Computed values

DD-RSH-CAM predicts that Co on the In site (Co(In)) in zinc-blende InP in No. 216 (remark: this charge state isn't settled) has a distance between Co and its nearest neighbor P in the -1 charge state of 2.44 Å and an off-centre displacement of the Co atom at charge -1 of 0.04 Å.